Simulation summary

Crystal & Symmetry & Case & Functional & Calculated widest gap in the density of states around E$_{F}$ [eV] & Calculated HOMO-LUMO energy gap ΔE$_{HL}$ [eV] & measured \\
\hline
cubic AlN & F-43m, #216 & P$_{N}$, on 1 of 27 sublattice sites & HSE06 & 3.311 & 3.311 & undoped AlN (zincblende, F-43m): band gap 5.34 eV \\